DFT results

* PdPb2/β-Ga2O3(100): DFT-r2SCAN interfacial energy σ 1.00 J m⁻²
* ScPd/3C-SiC(110): DFT-r2SCAN interfacial energy σ 1.31 J m⁻²
* VSi2/Si(111), with Zn segregation: DFT-r2SCAN interfacial energy σ 1.86 J m⁻²
* BePd/GaN(0001): DFT-r2SCAN interfacial energy σ 0.77 J m⁻²